First-principles data

compound, symmetry, system, method, remark, result
a Si dangling bond (backed by three N) with added O near the interface of Si3N4 on the polar faces of GaN, -, "1.0 Å into the amorphous Si3N4 from interface 2, the N face, (000-1), of GaN against Si3N4", HISS, one site in one model; a lower structure may be missing; the passivant also bonds to other atoms; its rebonding leaves an atom further out short of a bond; the same calculation in HSE06 missed its lab check, +1/-1 trap level above the GaN valence band edge 2.24 eV
"initially bare rutile SnO2(110), after replacing 0.8 O per nm² by 2 F each", -, "reaction O(surface) + F2(g) → 2 F(surface) + 1/2 O2(g), 1.29 nm² cell", RPBE//r²SCAN+rVV10, not checked against measurements; sensitive to the slab's thickness, mean reaction energy between zero coverage and this coverage -4.54 eV
amorphous Ga-Zn oxide (Ga:Zn = 5:1), -, "Zn atom (bonded to 4 O; 3.08 Å from the defect) at an O vacancy with one H 4.0 Å away (charge +1; as H on metal; the missing O was bonded to 3 Ga; the metals nearest to the vacant site are Ga at 1.7 Å, Ga at 2.1 Å, Ga at 2.4 Å, Ga at 3.0 Å and Ga at 3.4 Å)", LAK on r²SCAN geometries, such values missed their lab check; a learned potential made the glass; includes a lasting rearrangement of the glass, C_Q(⁶⁷Zn) -13.3 MHz
encounter complex for gas-phase conversion of AlHF2 and BH3 into AlH2F and BH2F by ligand exchange, -, in the singlet electronic state, ωB97M-V//ωB97X-D3(BJ), not checked against measurements, relative enthalpy at 298 K (vs. separated reactants) -142.9 kJ/mol
a-In–Ga–Zn–O with cation ratio In:Ga:Zn = 3:2:1, -, "O atom (bonded to 3 In and 1 Ga; 2.98 Å from the defect) at an O vacancy (charge +2; the missing O was bonded to 3 In and 1 Ga; nearest metals In at 2.3 Å, In at 2.4 Å, Ga at 2.4 Å, In at 2.5 Å and Ga at 3.7 Å)", HSE06 on r²SCAN geometries, such values missed their lab check; a learned potential made the glass, NQCC C_Q for ¹⁷O -1.83 MHz
unsaturated Ga bond with As_2O back-bonds near the interface of Al2O3 on cation-terminated In0.5Ga0.5As(001), -, "0.5 Å into the In0.5Ga0.5As from interface 1, the upper cation-terminated (001) face of In0.5Ga0.5As against Al2O3, total charge 0, reaction: Ga-H + H′2 → Ga-H′ + HH′", r²SCAN, one path at one site in one model; not checked against measurements, relative energy of the initial configuration (zero: neutral passivated defect alone + gaseous H2) -0.02 eV; saddle-point energy measured from the neutral passivated site and a gas-phase H2 molecule at infinite separation 1.31 eV; final-state energy EFS measured from the neutral passivated site and gas-phase H2 at infinite separation -0.01 eV
Mn substituting for Co at the coincidence interface of Si-terminated CoSi2(111) with N-terminated WC-type TaN(0001), -, "one solute atom per 0.86 nm², matched at 7:12 surface cells, rotated by 10.9°, TaN strained by -2.2% and -2.2%", RPBE, "not checked against measurements; an idealized interface, with no sites tried inside the TaN; a lower structure may exist; the clean interface may be only metastable; the solute relaxes over 1 Å off that site", "E_seg,min (from a substitutional site in bulk CoSi2, negative if bound) -1.18 eV"
hydrolysis of the Si–Ge bond in the SiGe cluster model SiH2(GeH3)-GeH3 by H2O in aqueous solution, -, "adduct-free direct route in pure H₂O, 2 explicit waters in addition to the reactants", ωB97M-V/C-PCM//B3LYP-D4, "this method missed its lab check; no saddle was found, so a constrained structure stands in for it", "TS1 Gibbs energy at 25 °C referenced to the separated reactants (silicon–oxygen bond formation, silicon–germanium bond cleavage and hydrogen transfer) 146.1 kJ/mol"
interstitial O2 in an amorphous In–Ga–Zn oxide with atomic ratio In:Ga:Zn = 5:1:6, -, "for EF at the CB minimum and a reservoir of O2 gas, at the edge of a void where it settles at charge 0 as triplet O2, one O having zero metal coordination and its partner attached to Zn at 2.32 Å", DD-PBE0, "a learned potential made the glass; not checked against measurements, and a related check on crystals missed; without dispersion; one site in one model; includes a lasting rearrangement of the glass", energy required to form the defect in charge state -2 -0.49 eV
"Si0.5Ge0.5(100)-(2×1), with one F on each dimer atom", -, "etch step (*Si)SiF3 + *Ge-F → *Si-*Ge + SiF4(g), where the two that stay were already bonded before the step (SiF4 leaving, with a neighbour's F; once the site has reacted with 2 F2), at the Si that starts bonded to F at 1.56, F at 1.58, F at 1.60 and Si at 2.33 Å, whose 2.33 Å bond breaks, 1.22 nm² cell", HSE06-D3(BJ)//r²SCAN+rVV10, r2SCAN+rVV10 missed its lab check on barriers; one random arrangement of the alloy, activation barrier 1.00 eV
elementary step SiH3N(CH3)2* → N(CH3)2* + SiH3* over the Si termination of Mo3Si(110) in the presence of preadsorbed iodine (5.9 atoms/nm²), -, lateral cell area: 1.35 nm², rev-vdW-DF2, "the layer rearranges into a higher form than its reference, and a lower one may exist", "N-Si bond length in the transition state (breaking bond) 2.81 angstrom; abs(ν_imag) at the TS, rigid slab 50 cm^-1; net adsorbate charge at the transition state from Bader analysis -0.33 e; ΔZPE‡ (forward) -0.02 eV"
diamond-cubic germanium, Fd-3m, "S_{Ge}–Al_{Ge} complex, lowest formation energy configuration for each q", r²SCAN, -, "minimum principal component of the elastic dipole tensor, charge state +1, Fermi level at the valence band maximum (positive for expansion) 0.0 eV; elastic dipole tensor, middle principal component, q = +1, EF at VBM, positive if the defect expands the lattice 1.8 eV; largest principal value of the elastic dipole tensor in charge state +1 with the Fermi level at the VBM (positive for lattice expansion) 1.8 eV"
nitrided SiO2 on Si0.75Ge0.25(110) with the in-plane lattice constant of Si, -, Si atom (bonded to 3 O at 1.62 to 1.63 Å; 0.0 Å from the defect's centre; 6.1 Å into the amorphous SiO2 from the interface) at a Si dangling bond (backed by three O) (charge 0; spin moment 1 μB; 6.1 Å into the amorphous SiO2 from the interface) in a stack, HSE06, one small model of the interface, IAO partial charge on Si in the ground state 1.38 e
monoclinic HfO2, P21/c, "Sn on Hf's site next to interstitial O, charge +1, spin 1/2, about C1 symmetry, nucleus: O with 3 Hf at 2.07 to 2.13 Å and 1 O at 2.18 Å, 2.18 Å from the atom with the most spin", DD-PBE0 on HSE06 geometries, -, isotropic ¹⁷O HFCC -33.6 MHz; anisotropic part b of the ¹⁷O hyperfine interaction (A∥ = a_iso + 2b) -35.7 MHz; quadrupolar coupling constant χ of oxygen-17 -2.28 MHz; Voronoi spin population of the atom 0.210 electrons
interstitial H near the interface of nitrided SiO2 on Si(110), -, "bonded to 2 Si (charge +1) or 1 Si (charge -1), 9.4 Å into Si from interface 1", TASK, one site in one model; a metastable level in HSE06; its depth differs with its charge; the same calculation in HSE06 missed its lab check, "Et − Ev (0/-1), Si 0.61 eV"
wurtzite GaN, P63mc, "Cr on Ga's site, charge -1, spin 2, about C3v symmetry, nucleus: Ga with 4 N at 1.89 to 1.96 Å, 3.2 Å from the atom with the most spin, mean of 6 alike", r²SCAN on HSE06 geometries, the isotropic part lacks core polarization; in a test radical the isotropic part was over 25% off the all-electron value, ⁶⁹Ga isotropic hyperfine coupling 19.0 MHz; ⁶⁹Ga anisotropic hyperfine parameter b (A∥ = a + 2b) -0.72 MHz
an O vacancy with added NH near the interface of amorphous HfO2 on amorphous InGaZn4O7, -, 0.6 Å into the amorphous InGaZn4O7 from interface 1, TASK, one site in one model; a metastable level in HSE06; the glass itself may hold the carrier; the passivant doesn't stay bonded at the defect; includes a wider rearrangement of the stack; an unsure charge correction; its depth differs with its charge; the same calculation in HSE06 missed its lab check, (+6/+5) charge transition level above the a-InGaZn4O7 VBM 1.57 eV
diamond (carbon), -, "Mg_{C}–Ge_{C} complex, charge +1, spin 1/2, about Cs symmetry, nucleus: Mg with 9 C at 1.83 to 2.12 Å and 1 Ge at 2.25 Å, part of the defect, 1.86 Å from the atom with the most spin", DD-PBE0 on HSE06 geometries, the isotropic part lacks core polarization, ²⁵Mg isotropic hyperfine coupling constant 0.46 MHz; ²⁵Mg axial hyperfine parameter b (A∥ = a + 2b) -2.57 MHz
F interstitial at the asymmetric Σ75 (3 -4 0)/(2 -11 10) grain boundary in bcc Mo (52.2°), -, "site 117 of 129, sorted from most to least stable with an ML potential, 0.67 solute atoms nm⁻²", PBEsol + Landauer transport, the same calculation in r2SCAN missed its lab check on pure metals' clean boundaries, segregation-induced change in GB specific resistance 0.047 fΩ m²; ASR (area-specific resistance) 0.953 fΩ m²; R̄ (incident from (3 -4 0) grain) 54.0 %; R̄ (incident from (2 -11 10) grain) 53.3 %; ballistic Landauer conductance per unit area 0.5633 ×10¹⁵ S/m²
reactant complex of the gas-phase protolysis Sc(MeCp)3 + N2H4 → Sc(NH2NH)(MeCp)2 + MeCpH, -, singlet; MeCpH: 1-methylcyclopentadiene, r²SCAN-D4//ωB97X-D3(BJ), not checked against measurements, relative enthalpy at 298 K (vs. separated reactants) -66.6 kJ/mol
bare β-Si3N4(0001), -, "C atom (bonded to 3 H and C; 4.3 Å above the adsorbate-free surface's top heavy atom; one of 2 alike) of intact adsorbed SiH3(NiPr2), coverage 0.67 per nm²", r²SCAN+rVV10, "the surface is metastable, as it has a lower form; at best metastable, as a reacted form is lower", C-H bond distance 1.09 angstrom; length of the C–C bond 1.53 angstrom
gas-phase dissociative electron attachment e⁻ + TiCl3(dmae) → TiCl2(dmae)⁻ + Cl, -, dmae: 2-dimethylaminoethoxo, PBE0-D3(BJ)//ωB97X-D3(BJ), not checked against measurements, reaction threshold energy from thermochemistry at 0 K 2.73 eV
hexagonal osmium (Os), P63/mmc, Ir_{Os} defect, RPBE on r²SCAN geometries, not checked against measurements, E_sol(Ir) vs. bulk Ir -0.03 eV
"hydroxylated α-cristobalite SiO2(101) (single silanols, 4.9 OH/nm²)", -, "C atom (in CH2In; bonded to 2 H and In) of the adsorbed product of the step O-InMe2* → O-In(CH2)* + CH4 (earlier: InMe3 binds at O-H and loses Me as CH4), surface coverage 0.61 nm⁻²", HSE06 ΔSCF on r²SCAN+rVV10 geometries, "its lab check passed, but had no case like this; the product may have lower forms", "C 1s binding energy (referenced to the vacuum level of the adsorbate-free surface, calibrated to one measured line) 288.41 eV"